Computed values

At the RPA+ on HSE06's orbitals level, Cl migration by the interstitial mechanism in GaSb (zinc-blende, charge -1) (remark: not checked against measurements) shows an Em (3D) of 1.09 eV.
According to DFT-r2SCAN, the (010) surface of VMn2NiP2 (No. 26) (Mn termination above P) has a direction-averaged surface stress (tensile positive) of 1.5 N/m.